First-principles data

formula & system & theory & remark & N 1s chemical shift due to final-state effects, relative to the same atom in the defect-free system [eV] \\
\hline
Al$_2$O$_3$-covered GaN(0001) & N atom (bonded to 1 N at 1.26 Å and 2 Ga at 2.02 to 2.08 Å; 1.6 Å from the defect's centre; 5.7 Å into the GaN from the interface at the N face (000-1) of GaN) at a Ga vacancy (charge +3; 4.2 Å into the GaN from the interface at the N face (000-1) of GaN) in a stack & PBEsol ΔSCF on HSE06 geometries & atoms' shifts narrowly missed their lab check; one small model of the interface; the glass has partly ordered; atoms move off their sites & -0.23 \\